DFT results

compound, space group, theory, theoretical electronic band gap [eV], observed
PtCuSb, Cmce, r2SCAN meta-GGA, 0.0, -
SrPt2Bi2, P21/m, HSE06 hybrid DFT, 0.0, "SrPt2Bi2 (CaBe2Ge2 type, P4/nmm): band gap 0 eV (a metal, no gap)"